Computed values

a-SiO2 (4.1 OH/nm²), reaction O-H* + O-Pd(hfac)* → (O)2Pd* + Hhfac (later ligand exchange; following O-H* + Pd(hfac)2 → O-Pd(hfac)* + Hhfac; the grafted Pd is bonded to one O and one OH of the surface), 1.45 nm² cell; HSE06-D3(BJ)//r2SCAN+rVV10 (remark: may be largely strain; one patch of a glass that a learned potential made); computed energy gap of the reacted thin slab including surface states once any gaseous product has left 2.80 eV; E_HOMO − E_vac of the slab after the reaction step with any gaseous product removed -7.98 eV; vacuum-aligned lowest empty level of the slab after reaction and purge of any gaseous product -5.18 eV
(100)-oriented Si0.5Ge0.5 with a 2×1 surface whose dimer atoms each carry one F, etch step (*GeF)(*Si)2SiF + F2(g) → (*GeF)(*Si)SiF2 + *SiF (F2 breaking the Si-Si back bond), at the Si that starts bonded to F at 1.59, Si at 2.35, Si at 2.35 and Ge at 2.47 Å, whose 2.35 Å bond breaks, 1.22 nm² cell; HSE06-D3(BJ)//r2SCAN+rVV10 (remark: its k-points omit Γ, so the gap may be too wide; one random arrangement of the alloy); computed band gap of the thin slab before the reaction step, including surface states 1.82 eV; highest occupied orbital energy of the initial slab on the absolute vacuum scale -7.38 eV; LUMO level of the slab before the etch step (E_vac = 0) -5.56 eV; computed thin-slab E_gap incl. surface states after reaction and desorption of any volatile product 2.04 eV; vacuum-referenced energy of the slab's highest occupied state after reaction and desorption of any volatile product -7.40 eV; lowest unoccupied eigenvalue of the reacted slab, referenced to the vacuum level, with no gas-phase products present -5.36 eV
hydrogen-passivated Ge(100)-2×1 surface with one hydrogen atom on each dimer atom, etch step (*Ge)2(*GeH)Ge(OCH3) + HF(g) → (*Ge)2GeF(OCH3) + *GeH2 (HF breaking the Ge-Ge dimer bond), 1.28 nm² cell; HSE06-D3(BJ)//r2SCAN+rVV10 (remark: its k-points omit Γ, so the gap may be too wide); computed band gap of the thin slab before the reaction step, including surface states 1.74 eV; highest occupied orbital energy of the initial slab on the absolute vacuum scale -5.20 eV; LUMO level of the slab before the etch step (E_vac = 0) -3.45 eV; computed gap between the highest occupied and lowest unoccupied levels of the thin slab at the TS, including surface states 1.58 eV; computed post-reaction thin-slab bandgap (products adsorbed, surface states included) 1.84 eV
a-Si3N4 surface at coverages of 4.3 nm⁻² for NH2 and 4.3 nm⁻² for NH, etch step (*N)2(*NH)Si(NH2) + HF(g) + HF(g) → (*N)2(*NH)SiF + HF(g) + NH3(g) (HF replacing NH2, with a second HF as the proton's relay), at the Si that starts bonded to N at 1.71, N at 1.71, N at 1.81 and N at 1.85 Å, whose 1.71 Å bond breaks, 1.16 nm² cell; r2SCAN+rVV10 (remark: one patch of a glass that a learned potential made; one site of one small amorphous model; the surface is metastable, as it has a lower form); computed band gap of the thin slab before the reaction step, including surface states 3.74 eV